DFT results

| Crystal | Symmetry | Functional | Formation energy referenced to the Pmm2 phases of CdHg2Zn3Se6 and CdHg2Zn3Te6 [meV atom⁻¹] |
|---|---|---|---|
| Cd2Hg4Se9Te3Zn6 | #42 | DFT (PBEsol) | 8.657 |